Simulation summary

(101) surface of α-cristobalite SiO₂ with a single-silanol density of 4.9 nm⁻², C atom (in a molecule with no bond to the surface; bonded to 3 H and N; one of 8 alike) of intact adsorbed Sn(NMe2)4, surface concentration Γ = 0.61 nm⁻² by PBEsol ΔSCF on r²SCAN+rVV10 geometries (remark: not checked against measurements) => C 1s core-level shift relative to C bonded to 3 H and N in gas-phase Sn(NMe2)4 0.69 eV